PBEsol gives LaGaSe2 [P2_1] a minimum first-shell distance around Ga of 2.498 Å and a maximum first-shell Ga–neighbour separation r_max of 3.219 Å.

HSE06 gives MgGaTlSe2Te2 [C2] a minimum first-shell distance around Ga of 2.437 Å and a maximum first-shell Ga–neighbour separation r_max of 2.633 Å.

PBEsol gives Ba3SrGa4Si4 [P-6m2] (-2.25% uniaxial strain along [0001], other dimensions held) (remark: doubtful) a minimum first-shell distance around Ga of 2.414 Å and a maximum first-shell Ga–neighbour separation r_max of 2.439 Å.

r2SCAN+D3(BJ) gives In2Ga2Se3Te [Cm] a minimum first-shell distance around Ga of 2.458 Å and a maximum first-shell Ga–neighbour separation r_max of 2.650 Å.